Simulation summary

| Formula | Space group | Case | Theory | Remark | Result |
|---|---|---|---|---|---|
| FePt6Cu | P4/mmm | - | SOGGA | - | near-Fermi-level density of states (DOS, window half-width ≈ 0.4 eV) 0.887 states/eV per atom; spin polarisation near the Fermi level -10.16 %; highest spin moment of any atom 3.177 Bohr magnetons |
| cubic Co5Zr | F-43m | Cu substituting for Co (16-fold site), 1 in 20 | r²SCAN | - | near-Fermi-level density of states (DOS, window half-width ≈ 0.4 eV) 0.994 states/eV per atom; spin polarisation near the Fermi level -61.15 %; total magnetic moment per cell 28.04 Bohr magnetons; highest spin moment of any atom 1.893 Bohr magnetons |
| tetragonal Zn2NiRh | P4/mmm | neutral antisite Zn on the Rh sublattice, 32-atom cell | r²SCAN+rVV10 | - | near-Fermi-level density of states (DOS, window half-width ≈ 0.4 eV) 0.308 states/eV per atom |
| FeNiZn2 | P4mm | neutral Fe vacancy, 32-atom cell | HSE | - | near-Fermi-level density of states (DOS, window half-width ≈ 0.4 eV) 0.261 states/eV per atom; spin polarisation near the Fermi level -22.32 %; total magnetic moment per cell 25.26 Bohr magnetons; highest spin moment of any atom 3.270 Bohr magnetons |
| HfZrZn4 | F-43m | Ti substituting for Hf, 1 in 4 | GGA-PBEsol | - | near-Fermi-level density of states (DOS, window half-width ≈ 0.4 eV) 0.752 states/eV per atom; spin polarisation near the Fermi level -6.56 %; total magnetic moment per cell 6.206 Bohr magnetons; highest spin moment of any atom 0.975 Bohr magnetons |
| rhombohedral Mo4WNb2 | R3m | Mn substituting for Mo (next to 4 Mo and 4 Nb), 1 in 16 | GGA-PBEsol | - | near-Fermi-level density of states (DOS, window half-width ≈ 0.4 eV) 0.541 states/eV per atom |
| rhombohedral Ni3RuSi4 | R3 | neutral antisite Ni on the Si sublattice (next to 5 Ni, 2 Ru and 6 Si), 32-atom cell | GGA-PBEsol | - | near-Fermi-level density of states (DOS, window half-width ≈ 0.4 eV) 0.321 states/eV per atom |
| tetragonal Ir4MgSr2Ge3 | P-4m2 | - | optB88-vdW | - | near-Fermi-level density of states (DOS, window half-width ≈ 0.4 eV) 0.377 states/eV per atom |
| La8GeSe4S3 | R-3m | neutral Se vacancy (site 1 of 2), 32-atom cell | vdW-DF3-opt2 | - | near-Fermi-level density of states (DOS, window half-width ≈ 0.4 eV) 0.551 states/eV per atom |
| monoclinic Al2Ga3Sr3 | P2_1/m | neutral antisite Ga on the Al sublattice, 32-atom cell | GGA-PBEsol | - | near-Fermi-level density of states (DOS, window half-width ≈ 0.4 eV) 0.393 states/eV per atom |
| orthorhombic Al3RhSc2YSi2 | Amm2 | - | HSE | - | near-Fermi-level density of states (DOS, window half-width ≈ 0.4 eV) 0.249 states/eV per atom |
| orthorhombic Cd6SSe5 | Cmmm | neutral interstitial H, 24-atom cell | HSEsol | - | near-Fermi-level density of states (DOS, window half-width ≈ 0.4 eV) 0.062 states/eV per atom |
| TiMo3STe7 | Pm | Br substituting for Te (site 1 of 7), 1 in 14 | LDA | - | near-Fermi-level density of states (DOS, window half-width ≈ 0.4 eV) 0.477 states/eV per atom |
| tetragonal In2IrO6 | P4_2/mnm | - | r²SCAN | - | near-Fermi-level density of states (DOS, window half-width ≈ 0.4 eV) 0.355 states/eV per atom; spin polarisation near the Fermi level 35.87 %; highest spin moment of any atom 0.506 Bohr magnetons |
| Pd6NiAg | P4/mmm | neutral Pd vacancy (next to 4 Ag and 8 Pd), 32-atom cell | HSE | doubtful: the cells may be in different spin or electronic states, so their differences needn't come from the stated change | near-Fermi-level density of states (DOS, window half-width ≈ 0.4 eV) 0.438 states/eV per atom; spin polarisation near the Fermi level -46.32 %; total magnetic moment per cell 12.42 Bohr magnetons; highest spin moment of any atom 1.544 Bohr magnetons |
| cubic OsLiBa2O6 | Fm-3m | - | AM05 | - | near-Fermi-level density of states (DOS, window half-width ≈ 0.4 eV) 0.518 states/eV per atom |
| orthorhombic Ag3Au13 | Amm2 | - | r²SCAN | doubtful | near-Fermi-level density of states (DOS, window half-width ≈ 0.4 eV) 0.253 states/eV per atom |
| hexagonal Co3Nb4 | P6/mmm | - | HSE | - | near-Fermi-level density of states (DOS, window half-width ≈ 0.4 eV) 0.617 states/eV per atom |
| orthorhombic Ru5Mo2W | Fmm2 | neutral antisite W on the Ru sublattice (site 1 of 3), 32-atom cell | rev-vdW-DF2 | - | near-Fermi-level density of states (DOS, window half-width ≈ 0.4 eV) 0.924 states/eV per atom |
| L12 Cu3Pt | - | Nb substituting for Pt, 1 in 8 | HISS | - | near-Fermi-level density of states (DOS, window half-width ≈ 0.4 eV) 0.244 states/eV per atom |
| tetragonal InNi5P | P4/mmm | - | SCAN+rVV10 | doubtful: the average over energy may be far from the value at the Fermi level itself, and can even change the other way | near-Fermi-level density of states (DOS, window half-width ≈ 0.4 eV) 0.393 states/eV per atom |
| tetragonal Ga6NbTi | P4/mmm | - | GGA-PBEsol | - | near-Fermi-level density of states (DOS, window half-width ≈ 0.4 eV) 0.259 states/eV per atom |
| orthorhombic Ti4SiN2 | Cmcm | neutral antisite Ti on the Si sublattice, 42-atom cell | vdW-DF-cx | - | near-Fermi-level density of states (DOS, window half-width ≈ 0.4 eV) 0.563 states/eV per atom |
| monoclinic InCu4 | C2/c | Sn substituting for In, 1 in 6 | r²SCAN | - | near-Fermi-level density of states (DOS, window half-width ≈ 0.4 eV) 0.283 states/eV per atom |